A Ga–vacancy defect pair (Ga_Zn–V_In) in InGaZnO4 (space group P2/m) (Ga and Zn ordered in rows, charge -1, spin 1/2, on the In site with 6 O at a mean 2.19 Å, about Cs symmetry, nucleus: Ga with 5 O at 1.87 to 2.17 Å, 3.7 Å from the atom with the most spin, mean of 2 alike) was studied in PBEsol on HSE06 geometries (remark: the isotropic part lacks core polarization), where its isotropic hyperfine parameter a(⁶⁹Ga) equals -8.17 MHz and its dipolar hyperfine coupling T(⁶⁹Ga) (A∥ = A_iso + 2T) equals 0.23 MHz.
Na on Ga's site in beta-Ga2O3 (space group C2/m) (charge -1, spin 1/2, on the Ga site with 6 O at a mean 2.00 Å, about C1 symmetry, nucleus: Ga with 6 O at 1.94 to 2.05 Å, 2.05 Å from the atom with the most spin) was studied in HSE06 (remark: the isotropic part lacks core polarization), where its isotropic hyperfine parameter a(⁶⁹Ga) equals -43.1 MHz and its dipolar hyperfine coupling T(⁶⁹Ga) (A∥ = A_iso + 2T) equals -0.27 MHz.
Within DD-PBE0 on HSE06 geometries, Pt on Ga's site in wurtzite GaN (space group P63mc) (charge 0, spin 3/2, about C3v symmetry, nucleus: Ga with 4 N at 1.94 to 1.96 Å, 5.21 Å from the atom with the most spin) (remark: the isotropic part lacks core polarization) is found to have an isotropic hyperfine parameter a(⁶⁹Ga) of 2.82 MHz and a dipolar hyperfine coupling T(⁶⁹Ga) (A∥ = A_iso + 2T) of 0.33 MHz.
Within PBEsol on HSE06 geometries, interstitial P (P_i) in zinc-blende GaP (charge 0, spin 1/2, about Cs symmetry, nucleus: Ga with 4 P at 2.33 to 2.41 Å, 2.78 Å from the atom with the most spin, mean of 2 alike) (remark: the isotropic part lacks core polarization) is found to have an isotropic hyperfine parameter a(⁶⁹Ga) of 32.6 MHz and a dipolar hyperfine coupling T(⁶⁹Ga) (A∥ = A_iso + 2T) of -1.54 MHz.
Within PBEsol on HSE06 geometries, a Ga-on-As antisite defect (Ga_As) in zinc-blende GaAs (space group F-43m) (charge +1, spin 3/2, about Td symmetry, nucleus: Ga with 4 As at 2.45 to 2.46 Å, 4.72 Å from the atom with the most spin, mean of 12 alike) (remark: the ground state is unsure; the isotropic part lacks core polarization) is found to have an isotropic hyperfine parameter a(⁶⁹Ga) of -3.12 MHz and a dipolar hyperfine coupling T(⁶⁹Ga) (A∥ = A_iso + 2T) of -0.11 MHz.